DFT results

Formula; Symmetry; System; Functional; Result
Sc4SiPS2; I-4m2; (100) surface, 13.1 Å film; PBEsol; WF 3.7 eV
TiCoAl; I4mm; -; r2SCAN; "lattice parameter a 2.819 angstrom; cell length c 10.12 angstrom"